Compound & Space group & Functional & Result \\
\hline
VGeO4 & I41md & r²SCAN & largest spin moment on one atom 0.875 μB \\
Ruddlesden-Popper La2CoO4 & I4/mmm & PET-OMat-S (machine-learned potential) & lowest optical phonon at the zone centre (negative if imaginary) 49.71 cm⁻¹ \\